Computed values

We ran r2SCAN shifted to the HSE06 gap on h-BN-type MgO and found that its n(0) is 1.64, its high-frequency relative permittivity is 2.69, its index of refraction n for 589 nm light is 1.66, its long-wavelength birefringence is 0.016, its 589 nm birefringence is 0.016 and its Abbe number (νd) is 50. Measurements on MgO (Fm-3m) find an electronic permittivity of 2.95 (square of refractive index). Measurements on MgO (fcc, Fm-3m) find a refractive index of 1.736 (at 589 nm).
When Ti2IBrCl2 (Pmn2_1) is calculated with r2SCAN+U+rVV10 shifted to the HSE06 gap, the n(0) is 1.96, the high-frequency relative permittivity is 3.85, the index of refraction n for 589 nm light is 2.04, the long-wavelength birefringence is 0.100, the 589 nm birefringence is 0.164 and the absorption threshold for vertical transitions at α = 1 μm⁻¹ is 2.71 eV.
We ran r2SCAN shifted to the HSE06 gap on TlAlSi3O8 (P-1) and found that its n(0) is 1.64, its high-frequency relative permittivity is 2.68, its index of refraction n for 589 nm light is 1.65, its long-wavelength birefringence is 0.011, its 589 nm birefringence is 0.012 and its Abbe number (νd) is 50.
We ran r2SCAN+rVV10 shifted to the HSE06 gap on C4H14CdCl2N2O5S (P2_1) and found that its n(0) is 1.63, its high-frequency relative permittivity is 2.67, its index of refraction n for 589 nm light is 1.65, its long-wavelength birefringence is 0.037, its 589 nm birefringence is 0.040 and its Abbe number (νd) is 58.